Calculated properties

- wurtzite AlN (P63mc), phosphorus dopant on a nitrogen site (P_N), charge +1, spin 1/2, about C3v symmetry, nucleus: Al with 4 N at 1.88 to 1.90 Å, 3.63 Å from the atom with the most spin, mean of 6 alike: DD-PBE0 on HSE06 geometries quadrupole coupling eQVzz/h of ²⁷Al -2.04 MHz, net spin on the atom (in its Voronoi cell) -0.001 electrons
- gas-phase reaction HfCl4 + Si(OH)(OSiH3)3 → Hf(OSi(OSiH3)3)Cl3 + HCl, second reactant: a molecular model of a lone silanol; surface modeled: silica: PBE0-D3(BJ)//ωB97X-D3(BJ) (remark: not checked against measurements) reaction enthalpy at 298 K -10.7 kJ/mol
- the aqueous equilibrium [Cr(HO2)2(H2O)4]⁺ + HO2⁻ ⇌ [Cr(HO2)3(H2O)3] + H2O, ligand, in any protonation state: peroxide: r2SCAN-D4/SMD//B3LYP-D4 with no outer waters (remark: the same calculation in ωB97M-V/SMD missed its lab check; the method's mean absolute error on like measurements is 8.8 log units) log10 of the binding constant at 25 °C 16.7
- gas-phase bond fission of AlH2I yielding AlHI + H: ωB97M-V//ωB97X-D3(BJ) (remark: not checked against measurements) bond dissociation energy at 0 K 3.54 eV